a regular Si-O bond near the interface of nitrided SiO2 on Si0.75Ge0.25(110) strained to Si, 0.0 Å into the amorphous SiO2 from interface 1, total charge 0, reaction: among the atoms of Si-O + H2, a step that breaks H-H and forms Si-H and O-H | DFT (r2SCAN) (remark: one path at one site in one model; a more direct path may be much lower; not checked against measurements) | ETS − EIS 1.79 eV | back-reaction barrier, Eb,rev 0.55 eV